Computed values

Within SevenNet-l3i5 (machine-learned potential), RhCo3Ag3Cu in P-4m2 (-1.5% biaxial strain in the (110) plane) is found to have a ΔE vs. the undeformed cell of 4.226 meV/atom and a mean biaxial stress (tension positive) of -3.149 GPa.

Within GGA-PBEsol, CdAlSbSe in R3m, no. 160 is found to have an atomic volume of 28.6 Å³ per atom.

MnFe2Co2 in Fmm2, no. 42 (+2.25% [010]/[001] shear strain) was studied in GGA-PBEsol, where its D(E) averaged from about 0.2 eV below to about 0.2 eV above EF equals 1.254 states/eV per atom, its spin polarisation near the Fermi level equals -4.91 %, its largest atomic spin magnetic moment equals 2.574 μ_B, its ΔE vs. the undeformed cell equals 0.896 meV/atom and its σ_shear equals 1.145 GPa.

Within r²SCAN, CoCu2In4 in R-3m is found to have a D(E) averaged from about 0.2 eV below to about 0.2 eV above EF of 0.349 states/eV per atom, a spin polarisation near the Fermi level of 9.11 % and a largest atomic spin magnetic moment of 1.772 μ_B.